Crystal & Theory & Remark & Result \\
\hline
1L-Mo0.25W0.75S2/1L-PtSTe & r2SCAN+rVV10 with HSE06 band edges & - & electron barrier from the lower sheet into the upper -0.106 eV \\
1L-MgBr2/1L-MoS2 & r2SCAN+rVV10 with HSE06 band edges & this method failed a lab check: barrier for holes & hole barrier from the lower sheet into the upper 1.80 eV \\
Cs2S3(110) [Cmc21]/GaAs(111)B [F-43m] interface, fit 2 & r2SCAN+rVV10 & - & work of separation 0.573 J/m²; shortest distance across 2.28 Å; interface dipole -1.89 eV \\
PbHf0.25Ti0.75O3/Y0.5Bi0.5ScO3 (substrate: SrTiO3(001)) & a dielectric-dependent hybrid + spin-orbit coupling & this method failed a lab check: barrier for electrons & electron barrier from the first layer into the second 1.71 eV \\